Simulation summary

Task: estimate the PBEsol result for cubic CaO3Ru (Pm-3m) (using the SrRuO3 cell parameters).
Answer: D(E) averaged from about 0.2 eV below to about 0.2 eV above EF 0.515 states/eV per atom, electron spin polarization in an energy window around EF 6.34 % and highest spin moment of any atom 1.216 μ_B

Q: What does PBEsol give for GeO4Sn (I4_1md) (-1.5% (001) biaxial strain) (remark: doubtful)?
A: The static dielectric constant κ is 15.

Task: estimate the PW91 result for C5Nb2Ta2W (R-3m).
Answer: D(E) averaged from about 0.2 eV below to about 0.2 eV above EF 0.370 states/eV per atom

Task: estimate the r²SCAN result for CaO3W (Pm-3m).
Answer: lattice constant a 3.950 Å, theoretical density 7.328 g/cm3, average nearest-neighbor distance ⟨dNN⟩ 2.138 Å, shortest O–X distance (X in the first shell) 1.975 Å and distance from O to its farthest first-shell neighbor 1.975 Å

Q: What does MACE-MPA-0 (machine-learned potential) give for MoSi8TiZr2 (Amm2) (under +2.4% shear between [100] and [001])?
A: The total energy per atom referenced to zero strain is 2.658 meV atom⁻¹ and the shear component of the stress tensor is 2.300 GPa.

Task: estimate the r²SCAN result for N3Sc2Y (Immm) (at 8 GPa) (remark: without LO-TO splitting).
Answer: top zone-centre optical mode 582 cm-1

Q: What does PBE give for C6Dy3Mn2 (P6_3/m)?
A: The heat of formation is -0.3 eV/atom.

Q: What does SCAN give for NbS2 (R3m) (at 8 GPa)?
A: The D(E) averaged from about 0.2 eV below to about 0.2 eV above EF is 0.765 states/eV per atom and the average Fermi velocity is 2.885 10⁵ m/s.

Task: estimate the MACE-MPA-0 (machine-learned potential) result for C2NbZr (Pmmn).
Answer: heat of formation -0.7 eV/atom

Q: What does r²SCAN give for TiTaC2 (C2/m) (+1.5% uniaxial strain along [001])?
A: The distance from C to its farthest first-shell neighbor is 2.259 Å and the mean transverse strain ε_trans is -0.300 %.

Q: What does PET-OMat-S (machine-learned potential) give for Al2InN4Y (P-42m) (remark: without LO-TO splitting)?
A: The top zone-centre optical mode is 648 cm-1.

Task: estimate the PBEsol result for HfSe2Te2W (P-6m2).
Answer: theoretical bandgap 0.0 eV

Q: What does MACE-MPA-0 (machine-learned potential) give for InGaPAs (R3m)?
A: The V/N is 25 Å^3/atom.

Q: What does PBEsol give for InLi3Se2 (Cmme) (at 1 GPa)?
A: The V/N is 24 Å^3/atom.

Task: estimate the PBEsol result for BiTaO4 (I41/amd) (-2% uniaxial strain along [001]).
Answer: mean transverse strain ε_trans 0.659 %

Task: estimate the LDA result for a sheet of VS2.
Answer: highest spin moment of any atom 0.186 μ_B